First-principles data

r2SCAN gives a hydroxyl's H at an O vacancy holding two H (charge +2) in non-crystalline In–Ga–Zn oxide with [In]:[Ga]:[Zn] = 10:1:1 (remark: such values missed their lab check, which had only other elements; a learned potential made the glass; some sites include a lasting rearrangement of the glass) a ²H C_Q magnitude (mean of 7 sites) of 0.250 MHz, a lowest absolute value of C_Q(²H) across 7 sites of 0.127 MHz, a largest absolute ²H quadrupole coupling constant C_Q among 7 sites of 0.301 MHz and a site-to-site variation in the absolute ²H quadrupole coupling constant C_Q (1σ, 7 sites) of 0.064 MHz.
PBEsol on r2SCAN+rVV10 geometries gives a vacuum-separated Hf₀.₅Zr₀.₅O₂ (101) slab containing 5 cation planes and constructed from the tetragonal structure (space group P42/nmc) (hkl relative to a 3.6 Å × 3.6 Å × 5.2 Å cell, alternating Hf and Zr cation planes, each surface covered with 3 H₂O per 45 Å² cell) (remark: not checked against measurements; it may have no barrier to the lower form; sensitive to the arrangement of H; only metastable) a magnitude of the vacuum-level step across the film of 0.06 eV.
DD-r2SCAN predicts that a Sr–Ta defect pair (Sr_Hf–Ta_Hf) in monoclinic HfO₂ (ground-state configuration in each charge state) (remark: not checked against measurements) has an Ω_rel at q = 0 of 8.9 Å3.
B3LYP-D4/C-PCM gives the aqueous cleavage of the Si-N bond of Si(NHSiH3)F2-NHSiH3 (a cluster model of silicon nitride) by F⁻ with NH4⁺ (3 further explicit waters, etchant at 1 mol/L, its parts already together, associative path) (remark: this method missed its lab check; a lower path may exist; ωB97M-V's Si-N barriers are far below those from measured etch rates) a Gibbs free energy at 25 °C of the upper point relative to the lower point (points taken from the ωB97M-V barrier) of 61.1 kJ/mol.
r2SCAN on r2SCAN+rVV10 geometries gives intact adsorbed Hf(NMe2)4 on AlN(0001) with 3/4 ML of F (1 ML = one per top-layer Al atom) (surface coverage 1.00 nm⁻²) (remark: the slab has an unscreened polarization field; partly dissociated, with a bond stretched by over 18%; a bond of the surface opens) an E_vac(with adsorbate) − E_vac(without adsorbate) of -1.10 eV.
r2SCAN+rVV10 predicts that a single H atom on free-standing single-layer 1H-WSe₂ with a monovacancy in the upper Se plane (translocation transition state) (remark: the highest hop lies on one face, not in the crossing) has a total magnetic moment of 1 μB.
transition-state theory on r2SCAN+rVV10 with PBEsol's prefactor gives an isolated Fe adatom at the B-type step (triangular microfacet) on Ru(0001) (remark: this method missed its lab check on barriers; the program warned about an electronic state; the slab's magnetism may be an artefact; the prefactor is assumed, and may be tenfold off) a kex,down per path (T = 25 °C) of 0.16 s⁻¹, a kex,down per path (T = 100 °C) of 76 s⁻¹, a kex,down per path (T = 250 °C) of 83000 s⁻¹ and a kex,down per path (T = 400 °C) of 4e+06 s⁻¹.
HSE06 ΔSCF on r2SCAN geometries predicts that a Ga atom (with a share of the trapped electrons; neighbours O at 1.87, 1.99 and 2.07 Å; nearest metal In at 2.62 Å; 1.78 Å from the defect) at an O vacancy holding one H (charge -1; as H on metal; the missing O was bonded to 2 In and 1 Ga; nearest metals In at 1.6 Å, Ga at 1.8 Å, In at 2.5 Å, Ga at 3.1 Å and Ga at 3.3 Å) in amorphous indium-gallium oxide (1:2 In:Ga) (remark: not checked against measurements; a learned potential made the glass; metals trap two of the electrons, and in HSE06 such forms are almost never as stable as charge +1; without the cell's charged background, about 0.2 eV higher per unit of positive charge) has a XPS chemical shift ΔEb of the Ga 2p level relative to its mean in the defect-free film of -0.34 eV.
r2SCAN+rVV10 predicts that the band of the Al-O stretch of O bonded to two Al and Ru (mixed with the Ru-O stretch of O bonded to two Al and Ru; one mode per cell) at the reacting site after the step O-H* + RuCp2 → O-Ru(C5H5)* + CpH on hydroxylated α-Al2O3(0001), with 15.3 bridging OH per nm² (1.4 nm² cell) (remark: such values missed their lab check in r2SCAN+rVV10; the product may have lower forms) has a harm. freq. of 774 cm⁻¹ and a harmonic vibrational frequency upon H-to-D isotopic substitution of 784 cm⁻¹.
r2SCAN gives an O atom (bonded to 1 In, 1 Ga and 1 Zn; 3.31 Å from the defect) at an O vacancy with one H 4.3 Å away (charge +1; as H on metal; the missing O was bonded to 2 In and 1 Ga; the metals nearest to the vacant site are Ga at 1.9 Å, In at 2.4 Å, In at 2.9 Å, Zn at 3.3 Å and Zn at 4.0 Å) in low-density non-crystalline InGaZnO₄ (mass density 4.75 g/cm³) (remark: not checked against measurements; a learned potential made the glass; without the cell's charged background, about 0.2 eV higher per unit of positive charge; with the core hole its sign may differ) an initial-state ΔBE(O 1s) vs. the O mean in the defect-free film of 0.27 eV and an initial-state ΔBE(O 1s) vs. the same atom without the defect of 0.01 eV.
HSE06 ΔSCF on r2SCAN+rVV10 geometries gives a C atom (in C2H6In; bonded to 3 H and In; one of 2 alike) of the adsorbed product of the step O-H* + InMe3 → O-InMe2* + CH4 on hydroxylated hexagonal La2O3(0001), with 10.0 OH per nm² (coverage 0.83 per nm²) (remark: not checked against measurements; one of several forms of this termination; the surface is metastable, as it has a lower form; the product may have lower forms; a little less sure, as it converged slowly) a C 1s CLS (ref.: C bonded to 3 H and In in InMe3 gas) of -1.33 eV.
LAK on r2SCAN geometries predicts that an In atom (with a share of the trapped electrons; neighbours O at 2.15, 2.15, 2.19 and 2.59 Å; nearest metal In at 2.78 Å; 3.63 Å from the defect) at interstitial H (charge -1; as a hydroxyl; nearest metals Zn at 2.4 Å, In at 2.5 Å, Zn at 2.8 Å, Zn at 2.8 Å and Zn at 2.9 Å) in amorphous In-Zn oxide (In:Zn = 2:1) (remark: such values missed their lab check, which had only other elements; a learned potential made the glass; it may ionize in a larger cell; metals trap two of the electrons, and in HSE06 such forms are almost never as stable as charge +1; includes a lasting rearrangement of the glass) has a ¹¹⁵In nuclear quadrupole coupling constant (C_Q) of -401 MHz and a ηQ of 0.52.